Relaxed structures from a DFT study of As on Si's site at the C core of the 90° Shockley partial in SiC (F-43m)

They can include metastable forms and reference structures, such as a clean host or a free molecule. Learned potentials proposed many of the starting structures, and made any amorphous part.

The defect in the dipole's cell (AsC288Si287, charge -1), relaxed in r2SCAN:
576
Lattice="15.0888 -15.1411 0.0158 16.9147 15.1411 -0.0209 0 0 12.3218" pbc="T T T"
Si 17.457 -12.283 0.013
C 12.051 -10.415 0.012
C 17.392 -10.397 0.009
Si 13.833 -9.776 0.011
C 8.442 -7.88 0.018
C 13.819 -7.885 0.008
Si 15.604 -7.252 0.008
C 15.641 -5.366 0.007
C 20.923 -5.378 0.008
Si 22.692 -4.785 0.028
Si 6.603 -4.693 0.013
Si 12.091 -4.714 0.003
Si 17.424 -4.732 0.006
C 22.751 -2.894 0.025
C 27.847 -2.921 0.013
C 6.526 -2.801 0.008
C 12.195 -2.826 0.002
C 17.534 -2.846 0.002
Si 2.876 -2.195 0.013
Si 14.033 -2.2 0.004
C 2.614 -0.307 0.034
C 14.297 -0.316 0.005
Si 0.81 0.323 0.006
Si 6.052 0.362 0.018
C 16.283 2.212 0
C 27.262 2.157 0.007
C 11.074 2.343 -0.005
Si 18.081 2.843 -0.004
Si 29.041 2.833 -0.005
Si 12.829 2.893 0.002
C 18.157 4.737 0.002
C 23.549 4.687 0.03
C 12.869 4.762 0.008
Si 25.349 5.337 0.007
Si 14.634 5.373 0.004
Si 19.951 5.358 0.007
C 9.339 7.242 0
C 14.638 7.254 0.008
C 19.969 7.257 0.004
Si 11.106 7.843 0.024
Si 16.404 7.885 0.002
Si 21.757 7.891 0.008
C 16.364 9.775 -0.003
C 21.732 9.793 -0.002
Si 12.832 10.348 0.009
Si 18.13 10.409 -0.006
C 18.03 12.3 -0.013
Si 14.476 12.907 -0.014
Si 10.918 0.493 0.14
Si 23.535 2.766 0.07
C 11.084 9.711 0.053
Si 24.511 -2.312 0.2
C 25.06 -0.493 0.622
Si 8.819 0.502 1.167
C 26.593 -0.495 1.321
C 13.049 -12.936 1.548
C 20.029 -10.366 1.532
Si 16.503 -9.769 1.549
C 11.128 -7.887 1.548
C 16.487 -7.885 1.547
C 21.773 -7.88 1.539
Si 12.927 -7.251 1.55
Si 18.255 -7.247 1.545
C 12.964 -5.355 1.549
C 18.287 -5.369 1.545
C 7.55 -5.296 1.549
Si 9.369 -4.661 1.511
Si 14.769 -4.729 1.547
Si 20.057 -4.749 1.549
C 20.145 -2.867 1.541
C 14.878 -2.84 1.549
C 9.41 -2.734 1.451
Si 11.341 -2.153 1.527
Si 16.691 -2.203 1.542
C 22.171 -0.377 1.493
C 16.938 -0.317 1.527
Si 18.756 0.314 1.5
Si 30.173 0.314 1.514
C 3.259 2.23 1.535
C 13.652 2.219 1.543
C 18.963 2.203 1.53
C 8.45 2.318 1.467
Si 15.431 2.847 1.542
Si 20.79 2.81 1.536
Si 4.982 2.905 1.518
Si 10.204 2.943 1.526
C 15.5 4.737 1.544
C 20.849 4.714 1.544
C 26.242 4.668 1.541
C 10.221 4.795 1.54
Si 6.695 5.402 1.509
Si 11.993 5.375 1.547
Si 17.279 5.367 1.542
C 17.293 7.261 1.542
Si 13.751 7.868 1.549
Si 19.074 7.891 1.542
C 19.042 9.79 1.537
Si 15.466 10.393 1.539
Si 20.823 10.432 1.537
C 15.371 12.28 1.526
Si 17.111 12.931 1.525
C 16.885 14.822 1.52
Si 14.812 -12.293 1.552
C 14.735 -10.407 1.55
Si 11.129 -9.8 1.553
Si 23.542 -7.294 1.553
Si 7.545 -7.228 1.56
C 23.539 -5.443 1.561
Si 25.288 -4.842 1.63
C 3.825 -2.811 1.557
Si 21.911 -2.265 1.559
Si 26.967 -2.329 1.561
Si 5.612 -2.143 1.57
C 5.335 -0.255 1.614
C 11.761 -0.299 1.592
Si 3.481 0.344 1.565
Si 13.508 0.325 1.562
Si 26.264 2.734 1.556
Si 22.653 5.334 1.569
C 11.99 7.241 1.56
C 22.667 7.256 1.551
C 13.715 9.748 1.551
C 25.265 -2.996 1.721
C 24.38 2.113 1.66
Si 23.912 0.244 1.878
C 9.096 -0.277 2.895
Si 8.604 -2.105 3.023
C 29.277 -0.337 3.014
Si 21.331 0.276 3.022
Si 27.402 0.269 2.969
Si 7.58 2.946 3.016
C 7.579 4.802 3.044
C 15.712 -12.926 3.091
Si 17.463 -12.284 3.094
C 12.047 -10.422 3.09
C 17.393 -10.402 3.088
Si 13.831 -9.779 3.089
Si 19.146 -9.758 3.083
C 8.441 -7.882 3.098
C 13.82 -7.889 3.088
C 19.128 -7.887 3.084
Si 15.603 -7.254 3.087
Si 20.89 -7.271 3.082
Si 10.236 -7.228 3.086
C 15.642 -5.368 3.086
C 20.899 -5.414 3.087
C 10.257 -5.303 3.073
Si 22.661 -4.843 3.094
Si 12.081 -4.704 3.088
Si 17.425 -4.731 3.084
Si 6.655 -4.636 3.095
C 22.673 -3.016 3.09
C 27.849 -2.905 3.104
C 12.165 -2.808 3.098
C 17.532 -2.848 3.081
C 6.645 -2.668 3.093
Si 2.869 -2.197 3.09
Si 14.026 -2.193 3.092
Si 19.315 -2.22 3.078
C 2.622 -0.306 3.089
C 14.302 -0.312 3.113
C 19.545 -0.332 3.058
Si 0.822 0.324 3.072
Si 10.872 0.346 3.093
Si 16.106 0.32 3.087
C 11.018 2.238 3.062
C 16.29 2.212 3.08
C 21.658 2.162 3.098
C 27.239 2.164 3.067
C 5.822 2.352 3.07
Si 12.796 2.85 3.078
Si 18.088 2.842 3.075
Si 29.03 2.823 3.063
C 12.85 4.734 3.085
C 18.163 4.737 3.08
C 23.546 4.687 3.13
Si 25.349 5.333 3.088
Si 9.343 5.397 3.075
Si 14.624 5.359 3.084
Si 19.957 5.36 3.083
C 14.632 7.244 3.087
C 9.337 7.253 3.084
C 19.978 7.268 3.081
Si 11.107 7.842 3.104
Si 16.4 7.88 3.082
Si 21.772 7.908 3.086
C 11.09 9.699 3.132
C 16.362 9.77 3.078
C 21.763 9.832 3.077
Si 12.828 10.355 3.096
Si 18.127 10.406 3.075
C 18.026 12.297 3.066
Si 14.467 12.917 3.058
Si 6.016 0.501 3.217
Si 23.525 2.767 3.187
Si 24.35 -2.343 3.27
C 23.844 -0.512 3.736
Si 8.11 0.509 4.251
C 22.303 -0.498 4.406
C 13.035 -12.939 4.624
Si 14.806 -12.298 4.63
C 14.731 -10.41 4.63
C 20.028 -10.362 4.632
Si 11.147 -9.777 4.631
Si 16.5 -9.772 4.628
C 11.137 -7.874 4.625
C 16.484 -7.888 4.627
C 21.775 -7.879 4.623
Si 18.252 -7.251 4.625
Si 23.543 -7.285 4.638
Si 7.544 -7.229 4.639
Si 12.932 -7.247 4.626
C 12.969 -5.354 4.624
C 18.282 -5.375 4.626
C 23.541 -5.427 4.647
C 7.55 -5.299 4.634
Si 20.051 -4.762 4.623
Si 9.366 -4.663 4.624
Si 14.772 -4.729 4.627
C 20.13 -2.89 4.622
C 3.807 -2.829 4.625
C 14.885 -2.844 4.626
C 9.403 -2.735 4.621
Si 21.893 -2.322 4.609
Si 26.961 -2.27 4.63
Si 16.693 -2.203 4.621
Si 5.578 -2.144 4.63
C 26.731 -0.38 4.553
C 16.942 -0.319 4.623
Si 3.419 0.336 4.648
Si 13.443 0.336 4.648
Si 18.738 0.318 4.605
Si 30.153 0.311 4.573
C 3.252 2.23 4.624
C 13.641 2.22 4.622
C 18.952 2.208 4.619
C 8.439 2.321 4.551
Si 15.429 2.844 4.619
Si 20.771 2.825 4.621
Si 26.334 2.813 4.639
Si 4.978 2.91 4.621
Si 10.198 2.898 4.6
C 15.497 4.735 4.623
C 20.842 4.726 4.628
C 26.277 4.713 4.624
C 10.216 4.766 4.611
Si 22.645 5.347 4.649
Si 6.697 5.401 4.595
Si 11.987 5.364 4.627
Si 17.278 5.364 4.621
C 11.988 7.233 4.639
C 17.292 7.257 4.622
C 22.665 7.264 4.632
Si 13.751 7.862 4.628
Si 19.073 7.887 4.621
C 13.718 9.739 4.628
C 19.038 9.783 4.615
Si 15.466 10.394 4.617
Si 20.817 10.423 4.615
C 15.371 12.285 4.603
Si 17.112 12.932 4.603
C 16.887 14.824 4.586
Si 25.297 -4.83 4.684
C 25.279 -2.975 4.738
Si 11.299 -2.155 4.654
C 5.163 -0.281 4.683
C 11.579 -0.27 4.696
C 24.553 2.146 4.744
Si 24.984 0.269 4.953
C 7.825 -0.282 5.963
Si 21.502 0.268 6.046
Si 8.324 -2.137 6.095
C 19.635 -0.336 6.104
C 29.358 -0.34 6.129
Si 27.566 0.268 6.084
C 21.689 2.165 6.139
C 5.873 2.258 6.146
Si 7.589 2.933 6.104
C 7.578 4.79 6.13
Si 9.345 5.383 6.149
C 18.03 12.299 6.148
Si 14.476 12.908 6.142
C 15.706 -12.927 6.172
Si 17.457 -12.283 6.174
C 12.051 -10.415 6.173
C 17.392 -10.397 6.17
Si 13.833 -9.776 6.172
Si 19.145 -9.741 6.164
C 8.442 -7.879 6.179
C 13.82 -7.884 6.169
C 19.133 -7.869 6.165
Si 15.604 -7.252 6.168
Si 20.9 -7.253 6.162
Si 10.24 -7.238 6.166
C 15.641 -5.366 6.168
C 20.923 -5.379 6.169
C 10.271 -5.328 6.153
Si 22.691 -4.786 6.181
Si 6.603 -4.693 6.174
Si 12.091 -4.714 6.164
Si 17.424 -4.732 6.165
C 22.748 -2.897 6.185
C 27.849 -2.921 6.164
C 6.526 -2.801 6.168
C 12.195 -2.826 6.163
C 17.534 -2.845 6.164
Si 2.876 -2.195 6.173
Si 14.033 -2.2 6.165
Si 19.325 -2.215 6.152
C 2.614 -0.307 6.195
C 14.297 -0.316 6.166
Si 0.81 0.323 6.167
Si 16.095 0.323 6.154
Si 6.052 0.362 6.179
C 16.282 2.212 6.161
C 27.263 2.158 6.169
C 11.074 2.343 6.155
Si 18.081 2.843 6.157
Si 23.534 2.77 6.223
Si 29.041 2.833 6.156
Si 12.829 2.893 6.162
C 18.157 4.737 6.163
C 23.549 4.69 6.19
C 12.869 4.762 6.168
Si 25.349 5.338 6.167
Si 14.634 5.373 6.165
Si 19.951 5.358 6.167
C 9.339 7.242 6.16
C 14.638 7.254 6.168
C 19.969 7.258 6.165
Si 11.106 7.841 6.18
Si 16.404 7.885 6.163
Si 21.757 7.891 6.169
C 11.085 9.709 6.205
C 16.364 9.775 6.158
C 21.732 9.793 6.159
Si 12.832 10.348 6.166
Si 18.13 10.409 6.155
Si 24.51 -2.313 6.306
Si 10.919 0.493 6.301
C 25.052 -0.5 6.778
Si 8.819 0.501 7.328
C 26.588 -0.497 7.481
C 9.41 -2.734 7.612
C 8.45 2.318 7.628
C 13.049 -12.936 7.709
Si 14.812 -12.293 7.713
C 14.735 -10.407 7.711
C 20.028 -10.366 7.693
Si 11.129 -9.799 7.714
Si 16.503 -9.769 7.71
C 11.128 -7.887 7.709
C 16.487 -7.885 7.708
C 21.772 -7.881 7.7
Si 12.927 -7.251 7.711
Si 23.541 -7.301 7.713
Si 7.545 -7.227 7.721
Si 18.255 -7.248 7.705
C 12.964 -5.354 7.71
C 18.287 -5.368 7.706
C 23.537 -5.446 7.722
C 7.55 -5.296 7.71
Si 20.056 -4.75 7.706
Si 9.369 -4.661 7.672
Si 14.769 -4.729 7.708
C 20.144 -2.867 7.703
C 3.825 -2.811 7.718
C 14.878 -2.84 7.71
Si 21.899 -2.255 7.693
Si 26.991 -2.324 7.706
Si 11.341 -2.153 7.688
Si 16.69 -2.203 7.703
Si 5.612 -2.143 7.731
C 22.169 -0.373 7.653
C 16.937 -0.317 7.688
Si 3.481 0.344 7.726
Si 13.507 0.325 7.723
Si 18.754 0.315 7.658
Si 30.173 0.314 7.674
C 3.259 2.229 7.696
C 13.652 2.219 7.704
C 18.963 2.203 7.691
Si 26.266 2.738 7.714
Si 15.431 2.847 7.703
Si 20.789 2.812 7.694
Si 4.982 2.905 7.679
Si 10.204 2.942 7.687
C 15.499 4.737 7.705
C 20.849 4.715 7.705
C 26.242 4.67 7.702
C 10.221 4.794 7.701
Si 22.652 5.336 7.73
Si 6.694 5.401 7.67
Si 11.993 5.374 7.708
Si 17.279 5.367 7.704
C 11.99 7.241 7.719
C 17.293 7.261 7.704
C 22.667 7.257 7.712
Si 13.751 7.867 7.71
Si 19.074 7.891 7.703
C 13.714 9.748 7.711
C 19.042 9.79 7.698
Si 15.466 10.393 7.699
Si 20.823 10.432 7.698
C 15.37 12.28 7.686
Si 17.111 12.931 7.686
C 16.885 14.822 7.682
Si 25.292 -4.877 7.78
C 25.287 -3.024 7.827
C 5.335 -0.256 7.775
C 11.761 -0.299 7.753
C 24.378 2.122 7.817
Si 23.903 0.271 8.008
C 9.096 -0.277 9.056
Si 27.401 0.27 9.128
C 17.393 -10.402 9.249
Si 19.147 -9.758 9.244
C 13.82 -7.889 9.249
C 19.128 -7.885 9.245
Si 15.603 -7.254 9.248
Si 20.889 -7.273 9.243
Si 10.236 -7.227 9.247
C 15.642 -5.368 9.247
C 20.898 -5.41 9.248
C 10.257 -5.303 9.234
Si 12.081 -4.704 9.249
Si 17.425 -4.731 9.245
C 17.531 -2.848 9.242
Si 19.31 -2.218 9.238
Si 8.604 -2.105 9.184
C 2.622 -0.306 9.25
C 19.542 -0.332 9.218
C 29.275 -0.337 9.174
Si 0.823 0.324 9.233
Si 16.106 0.32 9.248
Si 21.319 0.282 9.176
C 11.018 2.238 9.223
C 16.29 2.211 9.241
C 27.238 2.164 9.227
C 5.822 2.352 9.231
Si 12.796 2.85 9.239
Si 18.088 2.842 9.236
Si 29.03 2.823 9.223
Si 7.58 2.946 9.177
C 12.85 4.734 9.247
C 18.163 4.738 9.241
C 7.579 4.802 9.205
Si 25.35 5.335 9.249
Si 9.343 5.394 9.236
Si 14.624 5.359 9.245
Si 19.958 5.361 9.245
C 14.631 7.244 9.248
C 9.337 7.252 9.245
C 19.978 7.268 9.243
Si 16.4 7.88 9.243
Si 21.772 7.908 9.248
C 16.361 9.771 9.239
C 21.763 9.832 9.238
Si 18.127 10.406 9.236
C 18.025 12.297 9.227
Si 14.469 12.917 9.218
C 15.713 -12.926 9.252
Si 17.464 -12.284 9.255
C 12.047 -10.422 9.251
Si 13.832 -9.779 9.25
C 8.441 -7.881 9.259
Si 22.661 -4.866 9.256
Si 6.655 -4.636 9.256
C 22.65 -3.02 9.254
C 27.846 -2.904 9.264
C 12.165 -2.808 9.259
C 6.645 -2.668 9.254
Si 2.869 -2.197 9.251
Si 14.026 -2.193 9.253
C 14.302 -0.312 9.274
Si 10.873 0.346 9.254
C 21.656 2.163 9.258
Si 23.522 2.772 9.348
C 23.546 4.688 9.292
Si 11.109 7.835 9.266
C 11.09 9.696 9.293
Si 12.831 10.352 9.257
As 24.376 -2.329 9.416
Si 6.016 0.501 9.378
C 23.807 -0.435 9.925
Si 8.11 0.509 10.412
C 22.306 -0.492 10.557
C 26.728 -0.384 10.712
Si 30.153 0.311 10.734
C 8.439 2.321 10.712
C 16.887 14.824 10.746
C 13.035 -12.939 10.785
Si 14.807 -12.298 10.79
C 14.731 -10.41 10.791
C 20.027 -10.362 10.793
Si 11.147 -9.777 10.792
Si 16.501 -9.772 10.79
C 11.137 -7.874 10.786
C 16.485 -7.888 10.788
C 21.775 -7.878 10.784
Si 18.252 -7.251 10.787
Si 23.543 -7.289 10.801
Si 7.544 -7.229 10.8
Si 12.932 -7.247 10.787
C 12.969 -5.355 10.784
C 18.282 -5.374 10.787
C 23.542 -5.426 10.809
C 7.55 -5.299 10.795
Si 20.05 -4.763 10.787
Si 9.366 -4.663 10.785
Si 14.772 -4.729 10.788
C 20.127 -2.888 10.782
C 3.807 -2.829 10.786
C 14.884 -2.845 10.787
C 9.403 -2.735 10.782
Si 21.879 -2.317 10.795
Si 26.985 -2.266 10.802
Si 11.299 -2.155 10.815
Si 16.692 -2.203 10.783
Si 5.578 -2.144 10.791
C 5.163 -0.281 10.844
C 16.941 -0.319 10.784
Si 3.419 0.336 10.809
Si 13.443 0.337 10.809
Si 18.737 0.319 10.767
C 3.252 2.23 10.785
C 13.641 2.221 10.783
C 18.952 2.208 10.78
Si 15.429 2.844 10.78
Si 20.77 2.825 10.783
Si 26.337 2.816 10.799
Si 4.978 2.91 10.782
Si 10.198 2.897 10.761
C 15.497 4.735 10.784
C 20.842 4.725 10.79
C 26.277 4.714 10.785
C 10.216 4.766 10.772
Si 22.645 5.347 10.812
Si 6.697 5.4 10.757
Si 11.988 5.364 10.789
Si 17.278 5.364 10.782
C 11.988 7.233 10.802
C 17.292 7.257 10.783
C 22.665 7.263 10.793
Si 13.751 7.861 10.79
Si 19.072 7.887 10.782
C 13.717 9.74 10.79
C 19.038 9.783 10.776
Si 15.466 10.394 10.778
Si 20.817 10.423 10.776
C 15.368 12.285 10.765
Si 17.112 12.932 10.764
Si 25.302 -4.857 10.854
C 25.299 -2.991 10.934
C 11.579 -0.27 10.857
C 24.553 2.147 10.905
Si 25.001 0.283 11.149
C 7.825 -0.282 12.124
Si 21.498 0.269 12.222
Si 27.57 0.267 12.249
C 15.706 -12.927 12.333
Si 19.145 -9.74 12.326
C 19.133 -7.868 12.326
Si 20.9 -7.253 12.325
Si 10.239 -7.238 12.327
C 10.271 -5.329 12.314
Si 19.324 -2.215 12.319
Si 8.324 -2.137 12.256
C 19.635 -0.337 12.265
C 29.36 -0.341 12.289
Si 16.095 0.323 12.315
C 21.689 2.162 12.299
C 5.873 2.258 12.307
Si 7.589 2.933 12.265
C 7.578 4.791 12.291
Si 9.345 5.384 12.311
